Calculated properties

MoZrN2 [P-6m2], on the lattice of HfZrN2 by r2SCAN+SOC → average DOS within approximately ±0.2 eV of the Fermi level 0.675 states/eV per atom
ThGeSe [I4/mmm], +2.4% uniaxial strain along [100], other dimensions held by PBEsol (remark: doubtful) → average DOS within approximately ±0.2 eV of the Fermi level 0.198 states/eV per atom
HfSi3C2Ge2 [P3m1], at 6 GPa by rev-vdW-DF2 → average DOS within approximately ±0.2 eV of the Fermi level 0.452 states/eV per atom
ordered Nb0.25Ta0.75Si [Pmmm, No. 47], at 10 GPa by LDA → average DOS within approximately ±0.2 eV of the Fermi level 0.403 states/eV per atom
HfZrNbN3 [P3m1], +1.5% uniaxial strain along [0001] by PBEsol → average DOS within approximately ±0.2 eV of the Fermi level 0.344 states/eV per atom, stress along the uniaxial loading direction (positive for tension) 5.081 GPa
SnNiCu2 [F-43m, No. 216] by PBEsol → average DOS within approximately ±0.2 eV of the Fermi level 0.374 states/eV per atom, Fermi-surface average of v_F 8.614 10⁵ m/s
NiPdPtRu [Pmmm, No. 47], on the lattice of FePtPdNi by LAK → average DOS within approximately ±0.2 eV of the Fermi level 0.862 states/eV per atom, Fermi-surface average of v_F 3.520 10⁵ m/s, DOS spin polarization near E_F -51.05 %, max. atomic spin moment m_s 2.176 μB
Pd3TaTi2Si3 [Amm2, No. 38], +3% shear strain between [010] and [100] by PBE → average DOS within approximately ±0.2 eV of the Fermi level 0.495 states/eV per atom, strain energy 4.956 meV per atom, τ_shear 3.462 GPa